Task: estimate the DFT-r2SCAN result for MgGeSb$_{2}$ (R3m).
Answer: E$_{form}$ -0.03 eV per atom

Task: estimate the DFT-PBE result for cadmium indium selenide (Ama2).
Answer: total-energy difference E − E(ordered I$\bar{4}$2m) 13.45 meV per atom

Task: estimate the SevenNet-l3i5 (machine-learned potential) result for Pd4SiGe3 (Pm).
Answer: atomic volume 16.3 Å³/atom

Q: What does PBE0@PBE give for cubic perovskite cesium calcium fluoride (Pm$\bar{3}$m) (biaxially strained by -2% in the (001) plane)?
A: The calculated E$_{gap}$ is 10.36 eV.

Q: What does PET-MAD-S 1.6 (machine-learned potential) give for La$_{2}$ZnP$_{2}$Te (P$\bar{6}$m2) (biaxially strained by +0.75% in the (0001) plane)?
A: The elastic strain energy is 0.884 meV per atom and the average of the two in-plane principal stresses (tension taken as positive) is 0.566 GPa.

Q: What does PET-OMat-S (machine-learned potential) give for Zr$_{3}$HfN$_{4}$ (P$\bar{6}$m2) (biaxially strained by -2.25% in the (0001) plane)?
A: The atomic volume is 11.6 Å³/atom.

Task: estimate the PW91 result for magnesium tin nitride (R3m) (remark: without LO-TO splitting).
Answer: highest phonon wavenumber at q = 0 (without LO–TO splitting) 632 cm-1

Task: estimate the DFT-r2SCAN result for TaTi4C5 (I4/mmm).
Answer: near-Fermi-level density of states (DOS, window half-width ≈ 0.2 eV) 0.203 states/eV per atom